First-principles data

reaction CBr2I2(g) + e⁻ → CBrI2⁺(g) + Br(g) + 2e⁻ by ωB97M-V//ωB97X-D3(BJ) -> thermochemical threshold energy at 0 K 9.77 eV
appearance of I⁺ from gaseous HfI3 under electron impact (co-products: HfI2 + 2 e⁻) by CCSD(T)//ωB97X-D3(BJ) (remark: not checked against measurements; includes a large, rough spin-orbit shift) -> thermochemical threshold energy at 0 K 13.87 eV
gas-phase dissociative ionization e⁻ + Al(CH2tBu)Cl2 → Al(CH2tBu)Cl + Cl⁺ + 2 e⁻ by PBE0-D3(BJ)//ωB97X-D3(BJ) (remark: not checked against measurements) -> thermochemical threshold energy at 0 K 17.92 eV
gas-phase dissociative electron attachment e⁻ + MoCp2(OH) → MoCp2 + OH⁻ by PBE0-D3(BJ)//ωB97X-D3(BJ) (remark: not checked against measurements) -> thermochemical threshold energy at 0 K 1.44 eV
gas-phase dissociative ionization e⁻ + CH2=CMeCOOMe → CH3OCO + CH3CCH2⁺ + 2 e⁻, parent molecule: methyl methacrylate by CCSD(T)//ωB97X-D3(BJ) -> thermochemical threshold energy at 0 K 11.95 eV
gas-phase ion-pair dissociation e⁻ + IrI2 → IrI⁺ + I⁻ + e⁻ by PBE0-D3(BJ)//ωB97X-D3(BJ) (remark: not checked against measurements) -> thermochemical threshold energy at 0 K 8.43 eV
OH⁻ + NbO(OH)2 fragmentation channel in DEA to gaseous NbO(OH)3 by r2SCAN-D4//ωB97X-D3(BJ) (remark: not checked against measurements) -> thermochemical threshold energy at 0 K 3.47 eV
appearance of Cl⁺ from gaseous ReCl5 under electron impact (co-products: ReCl4 + 2 e⁻) by PBE0-D3(BJ)//ωB97X-D3(BJ) (remark: not checked against measurements) -> thermochemical threshold energy at 0 K 15.68 eV
the gas-phase dissociative ionization e⁻ + Me2SO2 → CH3SO2 + CH3⁺ + 2 e⁻, parent molecule: dimethyl sulfone by B2GP-PLYP-D3(BJ)//ωB97X-D3(BJ) (remark: not checked against measurements) -> thermochemical threshold energy at 0 K 12.68 eV
gas-phase DEA reaction BFBr2 + e⁻ → BFBr⁻ + Br by ωB97M-V//ωB97X-D3(BJ) (remark: not checked against measurements) -> thermochemical threshold energy at 0 K 2.57 eV
the gas-phase dissociative electron attachment e⁻ + PtOCl2 → PtOCl + Cl⁻ by PBE0-D3(BJ)//ωB97X-D3(BJ) (remark: not checked against measurements; a ground state's spin is unsure) -> thermochemical threshold energy at 0 K -1.30 eV
gas-phase dissociative ionization e⁻ + pyrazole → C3H3N2⁺ (SMILES C1=C[N]N=C1) + H + 2 e⁻ by r2SCAN-D4//ωB97X-D3(BJ) -> thermochemical threshold energy at 0 K 13.86 eV
the gas-phase dissociative ionization e⁻ + MgClI → MgCl⁺ + I + 2 e⁻ by r2SCAN-D4//ωB97X-D3(BJ) (remark: not checked against measurements) -> thermochemical threshold energy at 0 K 11.14 eV
gas-phase dissociative electron attachment e⁻ + YEtCl2 → YCl2⁻ + C2H5 by ωB97M-V//ωB97X-D3(BJ) (remark: not checked against measurements) -> thermochemical threshold energy at 0 K 1.26 eV
gas-phase dissociative ionization e⁻ + Sn(O)Me2 → SnMe2⁺ + O + 2 e⁻ by PBE0-D3(BJ)//ωB97X-D3(BJ) (remark: not checked against measurements) -> thermochemical threshold energy at 0 K 11.11 eV
gas-phase dissociative ionization e⁻ + ZnMe(OEt) → Zn(OEt)⁺ + CH3 + 2 e⁻ by B2GP-PLYP-D3(BJ)//ωB97X-D3(BJ) (remark: not checked against measurements) -> thermochemical threshold energy at 0 K 11.31 eV
the gas-phase dissociative electron attachment e⁻ + WF5(NEt2) → WF5⁻ + NEt2 by ωB97M-V//ωB97X-D3(BJ) (remark: not checked against measurements) -> thermochemical threshold energy at 0 K 0.63 eV
the gas-phase dissociative electron attachment e⁻ + SiMe2(NMe2) → SiMe2⁻ + NMe2 by r2SCAN-D4//ωB97X-D3(BJ) (remark: not checked against measurements) -> thermochemical threshold energy at 0 K 2.32 eV
the gas-phase ion-pair formation e⁻ + Ge(OH)(acac) → Ge(OH)⁺ + acac⁻ + e⁻, acac: acetylacetonato by PBE0-D3(BJ)//ωB97X-D3(BJ) (remark: not checked against measurements) -> thermochemical threshold energy at 0 K 8.23 eV
gas-phase dissociative ionization e⁻ + Sc(SiMe3)Cl2 → ScCl2 + SiMe3⁺ + 2 e⁻ by B2GP-PLYP-D3(BJ)//ωB97X-D3(BJ) (remark: not checked against measurements) -> thermochemical threshold energy at 0 K 8.60 eV
gas-phase ion-pair formation e⁻ + Zn(allyl)Cl → Zn(allyl)⁺ + Cl⁻ + e⁻ by PBE0-D3(BJ)//ωB97X-D3(BJ) (remark: not checked against measurements) -> thermochemical threshold energy at 0 K 7.90 eV
gas-phase ion-pair formation e⁻ + InMe2(CF3) → InMe(CF3)⁺ + CH3⁻ + e⁻ by r2SCAN-D4//ωB97X-D3(BJ) (remark: not checked against measurements) -> thermochemical threshold energy at 0 K 9.34 eV
gas-phase dissociative ionization e⁻ + SiMe3(nBu) → SiMe2(nBu)⁺ + CH3 + 2 e⁻ by r2SCAN-D4//ωB97X-D3(BJ) (remark: not checked against measurements) -> thermochemical threshold energy at 0 K 9.44 eV
the gas-phase dissociative ionization e⁻ + CHF2CH2 → C2H3F⁺ + F + 2 e⁻, parent molecule: 2,2-difluoroethyl radical by B2GP-PLYP-D3(BJ)//ωB97X-D3(BJ) (remark: not checked against measurements) -> thermochemical threshold energy at 0 K 12.38 eV
electron-impact dissociative attachment of BBrI gas forming BBr and I⁻ by ωB97M-V//ωB97X-D3(BJ) (remark: not checked against measurements) -> thermochemical threshold energy at 0 K -1.13 eV
the gas-phase dissociative ionization e⁻ + Zr(O)H → ZrH⁺ + O + 2 e⁻ by CCSD(T)//ωB97X-D3(BJ) (remark: not checked against measurements; a large triples correction) -> thermochemical threshold energy at 0 K 14.73 eV
gas-phase DEA reaction CH2FCN + e⁻ → CH2CN⁻ + F, parent molecule: fluoroacetonitrile by B2GP-PLYP-D3(BJ)//ωB97X-D3(BJ) (remark: not checked against measurements) -> thermochemical threshold energy at 0 K 2.63 eV
gas-phase dissociative ionization e⁻ + iPr-amd → CH3CNCH(CH3)2 + NiPr⁺ (rearranged) + 2 e⁻, parent molecule: the neutral radical of the N,N'-diisopropylacetamidinato ligand by PBE0-D3(BJ)//ωB97X-D3(BJ) (remark: not checked against measurements) -> thermochemical threshold energy at 0 K 9.82 eV
gas-phase dissociative ionization e⁻ + Se(NH2)(NEtMe) → Se(NEtMe) + NH2⁺ + 2 e⁻ by CCSD(T)//ωB97X-D3(BJ) (remark: not checked against measurements) -> thermochemical threshold energy at 0 K 13.35 eV
reaction TaHF2(g) + e⁻ → TaHF⁺(g) + F(g) + 2e⁻ by ωB97M-V//ωB97X-D3(BJ) (remark: not checked against measurements; a ground state's spin is unsure) -> thermochemical threshold energy at 0 K 14.45 eV
gas-phase ion-pair formation e⁻ + Se(NEtMe)(OH) → Se(NEtMe)⁺ + OH⁻ + e⁻ by r2SCAN-D4//ωB97X-D3(BJ) (remark: not checked against measurements) -> thermochemical threshold energy at 0 K 8.45 eV
gas-phase dissociative ionization e⁻ + SbH2(vinyl) → SbH2⁺ + C2H3 + 2 e⁻ by B2GP-PLYP-D3(BJ)//ωB97X-D3(BJ) (remark: not checked against measurements) -> thermochemical threshold energy at 0 K 11.34 eV